{"formula": "rhombohedral Ni2AuAlSb2", "sg": "R3m, No. 160", "xc": "GGA-PBE", "electronic density of states near the Fermi level (within about 0.2 eV) [states/eV per atom]": 0.402}